Computed values

compound  space group  functional  remark  result
C6H14N4O4Se2  P-1  HSE06+D3(BJ)  doubtful: it includes the strain energy of another functional's geometry  formation energy -0.40 eV per atom
NbMo  Imm2, orthorhombic  DFT-PBEsol  -  volume 16.3 Å³ per atom